Computed values

According to r²SCAN+rVV10, La3Te2S (space group P-3m1) has an energy width of the hyperbolic regime of 0.00 eV, a C* value in CIELAB colour space of 14, a CIE L* of 51, a CIELAB a* of 12, a yellowness (b*) of 8 and a smallest principal plasma frequency ħω_p of 3.61 eV.
According to DFT-r2SCAN, La3AlC3 (space group Pnma) has an energy width of the hyperbolic regime of 0.00 eV, a C* value in CIELAB colour space of 1, a CIE L* of 72, a CIELAB a* of 0.00, a yellowness (b*) of 1 and a solar-weighted absorptance of a planar surface of 56 %.
At the DFT-r2SCAN level, YNi3ZnAl (space group P2/m) shows an energy width of the hyperbolic regime of 0.00 eV, a C* value in CIELAB colour space of 7, a CIE L* of 81, a CIELAB a* of -2, a yellowness (b*) of 7 and a smallest principal plasma frequency ħω_p of 4.42 eV.
At the DFT-r2SCAN level, Ti2Si (space group I4/mcm) shows an energy width of the hyperbolic regime of 0.00 eV, a C* value in CIELAB colour space of 3, a CIE L* of 77, a CIELAB a* of 3, a yellowness (b*) of 0.0 and a smallest principal plasma frequency ħω_p of 2.58 eV.
According to DFT-r2SCAN, V6Mo5Fe (space group Immm) has an energy width of the hyperbolic regime of 0.00 eV, a C* value in CIELAB colour space of 4, a CIE L* of 82, a CIELAB a* of -1, a yellowness (b*) of 3 and a smallest principal plasma frequency ħω_p of 5.58 eV.
At the DFT-r2SCAN level, Zr2N (space group P4_2/mnm) shows an energy width of the hyperbolic regime of 0.00 eV, a C* value in CIELAB colour space of 2, a CIE L* of 72, a CIELAB a* of -1, a yellowness (b*) of 2 and a smallest principal plasma frequency ħω_p of 3.17 eV.
According to DFT-r2SCAN, lithium nickel oxide (space group C2/m) has an energy width of the hyperbolic regime of 0.00 eV, a C* value in CIELAB colour space of 2, a CIE L* of 59, a CIELAB a* of 1, a yellowness (b*) of -2 and a solar-weighted absorptance of a planar surface of 76 %.
According to DFT-r2SCAN, Zr3S (space group P4_2/n) has an energy width of the hyperbolic regime of 0.00 eV, a C* value in CIELAB colour space of 1, a CIE L* of 80, a CIELAB a* of 0.00, a yellowness (b*) of 1 and a smallest principal plasma frequency ħω_p of 1.57 eV.
According to r²SCAN+rVV10, Sc2BiAs (space group P6_3/mmc) has an energy width of the hyperbolic regime of 0.00 eV, a C* value in CIELAB colour space of 7, a CIE L* of 73, a CIELAB a* of -1, a yellowness (b*) of -7 and a smallest principal plasma frequency ħω_p of 2.17 eV.
According to DFT-r2SCAN, BaPd4Ag8 (space group I4/mmm) has an energy width of the hyperbolic regime of 0.00 eV, a C* value in CIELAB colour space of 5, a CIE L* of 77, a CIELAB a* of 3, a yellowness (b*) of 4 and a smallest principal plasma frequency ħω_p of 4.66 eV.
According to DFT-r2SCAN, Fe7Ni (space group Im-3m) has an energy width of the hyperbolic regime of 0.00 eV, a C* value in CIELAB colour space of 4, a CIE L* of 79, a CIELAB a* of 0.00, a yellowness (b*) of 4 and a smallest principal plasma frequency ħω_p of 5.89 eV.
According to DFT-r2SCAN, Fe2P-type Pd2Ge has an energy width of the hyperbolic regime of 0.00 eV, a C* value in CIELAB colour space of 5, a CIE L* of 80.7, a CIELAB a* of -5, a yellowness (b*) of 3 and a smallest principal plasma frequency ħω_p of 4.56 eV.
At the DFT-r2SCAN level, Zr6FeTe2 (space group P-62m) shows an energy width of the hyperbolic regime of 0.00 eV, a C* value in CIELAB colour space of 4, a CIE L* of 78, a CIELAB a* of 0.00, a yellowness (b*) of 4 and a smallest principal plasma frequency ħω_p of 1.49 eV.
At the DFT-r2SCAN level, Zr5Te4 (space group I4/m) shows an energy width of the hyperbolic regime of 0.00 eV, a C* value in CIELAB colour space of 7, a CIE L* of 70.5, a CIELAB a* of 4, a yellowness (b*) of 6 and a smallest principal plasma frequency ħω_p of 2.39 eV.
At the DFT-r2SCAN level, Heusler MgNi2Sn shows an energy width of the hyperbolic regime of 0.00 eV, a C* value in CIELAB colour space of 9, a CIE L* of 70, a CIELAB a* of -5, a yellowness (b*) of -7 and a smallest principal plasma frequency ħω_p of 6.54 eV.
According to DFT-r2SCAN, Pm2Au5 (space group Ibam) has an energy width of the hyperbolic regime of 0.00 eV, a C* value in CIELAB colour space of 9, a CIE L* of 78, a CIELAB a* of 2, a yellowness (b*) of 9 and a smallest principal plasma frequency ħω_p of 3.13 eV.
According to r²SCAN+rVV10, LiPd2Sb (space group Fm-3m) has an energy width of the hyperbolic regime of 0.00 eV, a C* value in CIELAB colour space of 34, a CIE L* of 68, a CIELAB a* of 22, a yellowness (b*) of 27 and a smallest principal plasma frequency ħω_p of 7.03 eV.
At the DFT-r2SCAN level, Rh3Bi2S2 (space group I2_13) shows an energy width of the hyperbolic regime of 0.00 eV, a C* value in CIELAB colour space of 1, a CIE L* of 76.4, a CIELAB a* of 1, a yellowness (b*) of 1 and a smallest principal plasma frequency ħω_p of 2.47 eV.
According to DFT-r2SCAN, W3B2 (space group P4/mbm) has an energy width of the hyperbolic regime of 0.00 eV, a C* value in CIELAB colour space of 9, a CIE L* of 84, a CIELAB a* of 2, a yellowness (b*) of 8 and a smallest principal plasma frequency ħω_p of 5.51 eV.
At the DFT-r2SCAN level, MoGeSi (space group P4/nmm) shows an energy width of the hyperbolic regime of 0.00 eV, a C* value in CIELAB colour space of 4, a CIE L* of 74.5, a CIELAB a* of 0.00, a yellowness (b*) of -4 and a smallest principal plasma frequency ħω_p of 2.33 eV.
According to DFT-r2SCAN, Mo5B3 (space group I4/mcm) has an energy width of the hyperbolic regime of 0.00 eV, a C* value in CIELAB colour space of 8, a CIE L* of 78, a CIELAB a* of 3, a yellowness (b*) of 7 and a smallest principal plasma frequency ħω_p of 5.47 eV.
According to DFT-r2SCAN, PaSc2Fe (space group Cmcm) has an energy width of the hyperbolic regime of 0.00 eV, a C* value in CIELAB colour space of 1, a CIE L* of 78.5, a CIELAB a* of -1, a yellowness (b*) of 1 and a smallest principal plasma frequency ħω_p of 1.92 eV.
At the DFT-r2SCAN level, La2Ni3ZnSi4 (space group P-4m2) shows an energy width of the hyperbolic regime of 0.00 eV, a C* value in CIELAB colour space of 3, a CIE L* of 72, a CIELAB a* of 3, a yellowness (b*) of -1 and a smallest principal plasma frequency ħω_p of 2.77 eV.
According to DFT-r2SCAN, LaNiCuSn2 (space group P4/nmm) has an energy width of the hyperbolic regime of 0.00 eV, a C* value in CIELAB colour space of 3, a CIE L* of 72, a CIELAB a* of 0.00, a yellowness (b*) of 3 and a smallest principal plasma frequency ħω_p of 3.96 eV.
According to r²SCAN+rVV10, InNbS2 (space group P-6m2) has an energy width of the hyperbolic regime of 0.00 eV, a C* value in CIELAB colour space of 8, a CIE L* of 72.1, a CIELAB a* of -2, a yellowness (b*) of -8 and a smallest principal plasma frequency ħω_p of 2.09 eV.
At the DFT-r2SCAN level, PrGa (space group Cmcm) shows an energy width of the hyperbolic regime of 0.00 eV, a C* value in CIELAB colour space of 2, a CIE L* of 72, a CIELAB a* of 2, a yellowness (b*) of 0.0 and a smallest principal plasma frequency ħω_p of 2.63 eV.
At the r²SCAN+rVV10 level, Pr2Tb3Ga4 (space group P2_1/c) shows an energy width of the hyperbolic regime of 0.00 eV, a C* value in CIELAB colour space of 14, a CIE L* of 74, a CIELAB a* of 6, a yellowness (b*) of 13 and a smallest principal plasma frequency ħω_p of 1.22 eV.
According to DFT-r2SCAN, CaCr4C4 (space group I4/m) has an energy width of the hyperbolic regime of 0.00 eV, a C* value in CIELAB colour space of 7, a CIE L* of 73.7, a CIELAB a* of 1, a yellowness (b*) of 6 and a smallest principal plasma frequency ħω_p of 2.04 eV.
At the DFT-r2SCAN level, B2 ScZn (space group Pm-3m) shows an energy width of the hyperbolic regime of 0.00 eV, a C* value in CIELAB colour space of 3, a CIE L* of 75.1, a CIELAB a* of 0.00, a yellowness (b*) of 3 and a smallest principal plasma frequency ħω_p of 4.76 eV.
At the r²SCAN+rVV10 level, SrNiAs2 (space group Cmcm) shows an energy width of the hyperbolic regime of 0.00 eV, a C* value in CIELAB colour space of 8, a CIE L* of 73, a CIELAB a* of 2, a yellowness (b*) of 8 and a smallest principal plasma frequency ħω_p of 2.29 eV.
According to DFT-r2SCAN, VCoSb (space group F-43m) has an energy width of the hyperbolic regime of 0.00 eV, a C* value in CIELAB colour space of 4, a CIE L* of 75, a CIELAB a* of 1, a yellowness (b*) of -4 and a smallest principal plasma frequency ħω_p of 1.87 eV.
According to r²SCAN+rVV10, BaSn2Bi (space group Cm) has an energy width of the hyperbolic regime of 0.00 eV, a C* value in CIELAB colour space of 2, a CIE L* of 82.5, a CIELAB a* of 0.00, a yellowness (b*) of 2 and a smallest principal plasma frequency ħω_p of 2.43 eV.